Calculated properties

compound	case	functional	remark	result
adsorbate-free Ge(001)-(2×1)	reaction GeH3CH3(g) → GeH2CH3* + H* (dissociative adsorption) at neighbouring atoms of two dimers in one row (bare Ge and bare Ge), surface cell area 2.56 nm²	rev-vdW-DF2//r²SCAN+rVV10	r2SCAN+rVV10 missed its lab check on barriers	activation barrier relative to the adsorbed state 0.64 eV; ETS relative to separated reactants 0.19 eV; reverse barrier 1.39 eV; overall reaction barrier, maximum energy rise from any state to a subsequent state 0.64 eV
α-cristobalite SiO₂(101) surface with 4.9 single silanol groups/nm²	reaction O-Sn(iPr)(NMe2)2* + H2O → O-Sn(iPr)(NMe2)(OH)* + HNMe2 (co-reactant's ligand exchange; following O-H* + Sn(iPr)(NMe2)3 → O-Sn(iPr)(NMe2)2* + HNMe2; the grafted Sn is bonded to one O of the surface), 1.63 nm² surface cell	HSE06-D3(BJ)//r²SCAN+rVV10 with a CCSD(T) cluster correction	r2SCAN+rVV10 missed its lab check on barriers	energy barrier relative to the adsorbed reactants 0.28 eV; TS energy relative to isolated reactants -0.38 eV; backward activation energy from the adsorbed product complex 0.28 eV; overall barrier for reaction and desorption, taken as the largest uphill energy difference from any earlier to any later state 0.60 eV